First-principles data

SrSn2Te3 (space group C2/m) by DFT (PBEsol) (remark: doubtful: it relaxed to a cell whose proportions differ from the given one's by over 8%) => mean atomic volume 33.1 Å³ per atom
NbGa (space group I41/amd, #141), (101) face, 10.7 Å film by r2SCAN+SOC => work function φ 3.96 eV